[r²SCAN] ThPtAs (P3m1): ρ × λ (worst axis) = 25.5 ×10⁻¹⁶ Ω m²
[r²SCAN] BaCu2Ga3 (P6/mmm): ρ × λ (worst axis) = 13.7 ×10⁻¹⁶ Ω m²
[r²SCAN] Sc2Ta4In3C3 (C2/c): ρ × λ (worst axis) = 47.0 ×10⁻¹⁶ Ω m²
[r²SCAN] Co3IrGa4 (I4/mmm): ρ × λ (worst axis) = 24.0 ×10⁻¹⁶ Ω m², spin polarisation of the current = 17 %
[r²SCAN] UNi2Al3 (P6/mmm): ρ × λ (worst axis) = 31.2 ×10⁻¹⁶ Ω m²
[r2SCAN+U] FePdIrO6 (P-31c): ρ × λ (worst axis) = 57.8 ×10⁻¹⁶ Ω m², spin polarisation of the current = 97 %
[r²SCAN] MgPd2Ga5 (Immm): ρ × λ (worst axis) = 16.8 ×10⁻¹⁶ Ω m²
[r²SCAN] CaLa5Ga6 (Cmmm): ρ × λ (worst axis) = 29.1 ×10⁻¹⁶ Ω m²
[r²SCAN] V2Rh3Ge (Cmmm): ρ × λ (worst axis) = 38.8 ×10⁻¹⁶ Ω m², spin polarisation of the current = -14 %
[r²SCAN] BaZn2 (C2/m): ρ × λ (worst axis) = 48.1 ×10⁻¹⁶ Ω m²
[r²SCAN] GdTiGe (I4/mmm): ρ × λ (worst axis) = 70.9 ×10⁻¹⁶ Ω m², spin polarisation of the current = 69 %
[r²SCAN] CaZnSi (P6_3/mmc): ρ × λ (worst axis) = 94.1 ×10⁻¹⁶ Ω m²
[r²SCAN] Sc2Pd2Si (C2/c): ρ × λ (worst axis) = 35.0 ×10⁻¹⁶ Ω m²
[r²SCAN] SrPtGa2 (Cmcm): ρ × λ (worst axis) = 21.7 ×10⁻¹⁶ Ω m²
[r²SCAN] Nd2Zn3Ge6 (Cmcm): ρ × λ (worst axis) = 83.6 ×10⁻¹⁶ Ω m²
[r²SCAN] RhPd (P3m1): ρ × λ (worst axis) = 9.22 ×10⁻¹⁶ Ω m²